Computed values

According to r2SCAN+D3(BJ), V5Te2 (space group I4/mmm) has a formation enthalpy of -0.14 eV per atom.
According to r2SCAN, Zr3VSi4C8 (space group P1, no. 1) (remark: doubtful: it includes the strain energy of another functional's geometry) has a formation enthalpy of -0.15 eV per atom.
According to HSE06, Co2Ga2Se5 (space group P-3m1) (remark: doubtful: it includes the strain energy of another functional's geometry) has a formation enthalpy of -0.54 eV per atom.
At the RPA@r2SCAN level, the titanium lead nitride Ti2PbN (space group R-3m, no. 166) shows a formation enthalpy of -0.92 eV per atom.
According to r2SCAN, RaSrSTe (space group R3m) has a formation enthalpy of -2.15 eV per atom.
At the LDA level, ordered GaSbTe2.5Se0.5 (space group P1, no. 1) (remark: doubtful: it includes the strain energy of another functional's geometry) shows a formation enthalpy of -0.12 eV per atom.
At the SOGGA level, the magnesium zinc oxide Mg2Zn5O7 (space group Imm2, no. 44) (ordered Imm2 structure with 29% unlike-atom pairs) (remark: doubtful: it includes the strain energy of another functional's geometry) shows a formation enthalpy of -1.75 eV per atom.
At the r2SCAN level, SnSeTe (space group I2_12_12_1, no. 24) shows a formation enthalpy of -0.26 eV per atom.
According to HSE06, Ti5Fe4Au (space group P4/mmm) (remark: doubtful: it includes the strain energy of another functional's geometry) has a formation enthalpy of -0.03 eV per atom.
At the MACE-MPA-0 (machine-learned potential) level, the gadolinium titanium oxide GdTiO3 (space group P6_3/mmc, no. 194) shows a formation enthalpy of -3.30 eV per atom.
According to r2SCAN, Nb2IrGa3 intermetallic (space group R-3m, no. 166) has a formation enthalpy of -0.46 eV per atom.
According to r2SCAN, HfZrSi2As2 (space group P4mm) has a formation enthalpy of -0.79 eV per atom.
At the HSE06 level, the calcium manganese chloride CaMnCl5 (space group C2/c, no. 15) (remark: doubtful: it includes the strain energy of another functional's geometry) shows a formation enthalpy of -1.70 eV per atom.
According to LDA, Sr2NiAuAl4 (space group Amm2) (remark: doubtful: it includes the strain energy of another functional's geometry) has a formation enthalpy of -0.51 eV per atom.
According to MACE-MPA-0 (machine-learned potential), Ba3GeO4 (space group P4/mmm, no. 123) has a formation enthalpy of -2.06 eV per atom.
At the PET-OMat-S (machine-learned potential) level, the manganese nickel germanide Mn2Ni3Ge (space group P6_3/mmc, no. 194) shows a formation enthalpy of -0.17 eV per atom.
According to PBEsol, CuCo3Al2 intermetallic (space group P4/mmm, no. 123) has a formation enthalpy of -0.30 eV per atom.
According to PET-OMat-S (machine-learned potential), the calcium tin telluride CaSn2Te3 (space group P-3m1, no. 164) has a formation enthalpy of -0.72 eV per atom.
At the r2SCAN+rVV10 level, BaMgAg intermetallic (space group P4/nmm, no. 129) (remark: doubtful: it includes the strain energy of another functional's geometry) shows a formation enthalpy of -0.17 eV per atom.
At the SevenNet-l3i5 (machine-learned potential) level, Ag2MnI6 (space group Fm-3m) shows a formation enthalpy of -0.08 eV per atom.
At the RPA@r2SCAN level, SiGe3 (space group P-4m2) shows a formation enthalpy of 0.01 eV per atom.
At the r2SCAN level, the potassium cobalt bromide KCoBr3 (space group P6_3/mmc, no. 194) (FM) shows a formation enthalpy of -1.28 eV per atom.
According to r2SCAN+D3(BJ), CaAgTeBr (space group R-3m) has a formation enthalpy of -1.43 eV per atom.
According to r2SCAN+D3(BJ), ordered HfSnS3.5Se0.5 (space group P3m1, no. 156) has a formation enthalpy of -1.22 eV per atom.
According to HSE06, Fe3MnNi12 intermetallic (space group P4/mmm, no. 123) has a formation enthalpy of -0.27 eV per atom.
At the PBEsol level, ordered In0.5Ga0.5As0.25Sb0.75 (space group P3m1, no. 156) shows a formation enthalpy of -0.07 eV per atom.
According to PBEsol, ordered Hf0.5Zr0.5CuGa (space group P-6m2, no. 187) (ordered P-6m2 structure with 75% unlike-atom pairs) has a formation enthalpy of -0.46 eV per atom.
At the PET-OMat-S (machine-learned potential) level, ordered PtSSe0.5Te0.5 (space group P2_1/m, no. 11) (remark: doubtful: it relaxed to a cell whose proportions differ from the given one's by over 8%) shows a formation enthalpy of -0.36 eV per atom.
According to HSE06, Li2BaNb2O7 (space group I4/mmm) (remark: doubtful: it includes the strain energy of another functional's geometry) has a formation enthalpy of -2.81 eV per atom.
At the PBEsol level, TiRhCoTl intermetallic (space group I-4m2, no. 119) shows a formation enthalpy of -0.19 eV per atom.
At the PET-OMat-S (machine-learned potential) level, Mo3Ni5 intermetallic (space group Pmm2, no. 25) shows a formation enthalpy of 0.04 eV per atom.
At the r2SCAN level, NaBCl4 (space group Cmcm, no. 63) shows a formation enthalpy of -1.42 eV per atom.